Computed values

La<sub>2</sub>CaS<sub>2</sub>F<sub>4</sub> in I4/mmm, #139 / r2SCAN / largest phonon frequency in the Brillouin zone 425 cm⁻¹ / highest LO phonon frequency at Γ 424 cm⁻¹ / first moment of the normalized phonon density of states 214 cm⁻¹ / Debye temperature from the mean phonon frequency 410 K / largest gap in the vibrational density of states (VDOS) 0 cm⁻¹ / phonon zero-point energy E<sub>ZP</sub> 39.7 meV/atom
SnMnMgLaO<sub>6</sub> in Pc, #7 / r²SCAN+U and HSE06 (remark: signs depend on the cell's orientation) / piezoelectric stress coefficient e<sub>31</sub> 0.09 C m⁻² / piezoelectric stress coefficient e<sub>32</sub> -0.46 C m⁻² / piezoelectric stress coefficient e<sub>33</sub> -0.34 C m⁻² / piezoelectric stress coefficient e<sub>35</sub> -0.97 C m⁻²